First-principles data

formula; symmetry; system; theory; γ (relative to bulk and molecular H₂) [J/m²]
monoclinic Si(010); P2₁/m; H-terminated 3.8 Å slab; r2SCAN meta-GGA; 0.095
orthorhombic Ge3 Sn1(001); Cmcm; H-terminated 6.3 Å slab; DFT (PBEsol); 0.353